Within PBEsol + transition-state theory with r2SCAN vibrations, the Si adatom on Si-terminated MnP-type IrSi(011) (ideal cut, lowest-energy termination) (remark: the same calculation in r2SCAN missed its lab check on pure metals' adatoms; the perfect crystal would probably distort at 0 K; the crystal distorts easily, so it may depend on the cell; may not be converged with the cell's size) is found to have a log10 of the surface mass-transport diffusivity δD (cm³/s) at 100 °C across [100], stoichiometric crystal of -27.1, a log10 of the surface mass-transport diffusivity δD (cm³/s) at 300 °C across [100], stoichiometric crystal of -21.3 and a log10 of the surface mass-transport diffusivity δD (cm³/s) at 400 °C across [100], stoichiometric crystal of -19.6.